DFT results

When MgZnZr2Bi2 [Imma] is calculated with optB86b-vdW (remark: doubtful: it includes the strain energy of another functional's geometry), the excess enthalpy over a mechanical mixture of P4/nmm MgZrBi and P4/nmm ZnZrBi is 10.16 meV per atom.